MACE-MPA-0 (machine-learned potential) gives a neutral vacancy on the silicon sublattice (site 3 of 4) in NiPtIr2Si4 (Pm) (32-atom cell, μi = μi(pure element)) a defect formation energy of 2.31 eV. r²SCAN predicts that a neutral vacancy on the oxygen sublattice (site 5 of 9) in YLa5O9 (Cm) (30-atom cell, μi = μi(pure element)) (remark: doubtful: it includes the strain energy of another functional's geometry) has a defect formation energy of 7.06 eV.